At the DFT-r2SCAN level, Cu11Zn3GeS15 in P31m, trigonal shows an E_f of -0.4 eV atom⁻¹. At the DFT-r2SCAN level, Ta3C2N in P6_3/mmc, hexagonal shows an E_f of -0.8 eV atom⁻¹. At the DFT-r2SCAN level, SrAl3Si in I4mm, tetragonal shows an E_f of -0.3 eV atom⁻¹. At the r2SCAN+U level, Nb2V4O9 in P-1, triclinic shows a volume per atom of 11 Å³ per atom. According to DFT-r2SCAN, the (100) surface of Sc3CdN in Pm-3m has a γ_surf of 1.5 J/m2. At the DFT-r2SCAN level, CaYAl6 in P4/mmm, tetragonal shows a volume per atom of 19 Å³ per atom. According to DFT-r2SCAN, the (11-20) surface of TiTaRe2 in R-3m has a γ_surf of 3.3 J/m2. According to DFT-PBEsol, Mg3Zr4N7 in I4/mmm, tetragonal (wavelength: 1064, thickness: 10) has a 1064 nm reflectivity contrast between light polarizations of 66 points. According to DFT-r2SCAN, Sc2AlO4 in Fd-3m, cubic has a volume per atom of 11 Å³ per atom. At the Boltzmann equation in r2SCAN level, TlCu2SbS4 in P3_121, trigonal (temperature: 300) shows a lattice thermal conductivity (κ_xx + κ_yy + κ_zz)/3 at 300 K in r2SCAN of 0.74 W/(m·K), a lattice contribution to the thermal conductivity along the least conducting axis at 300 K, calculated by solving the BTE with the r²SCAN functional of 0.72 W/(m·K), a κ_L anisotropy (max/min) at 300 K from the r²SCAN phonon BTE of 1.05, a r2SCAN BTE mode-averaged phonon linewidth normalized by frequency at 300 K of 7.19 % and a fraction of the phonon thermal conductivity carried by interband tunneling at 300 K (r2SCAN BTE) of 23.04 %. According to DFT (LDA), the (0 4 1) facet of YGe3 in Cmcm, orthorhombic has a γ_surf of 1.1 J/m2. According to DFT-r2SCAN, LuHf7Os8 in Pm-3m has a net magnetic moment μ of 0.0 Bohr magnetons per atom.